Calculated properties

rVV10 run on trigonal PbSiAs₂ (P3m1, no. 156) finished: average DOS within approximately ±0.2 eV of the Fermi level = 0.354 states/eV per atom, avg. Fermi velocity v_F = 6.548 10⁵ m/s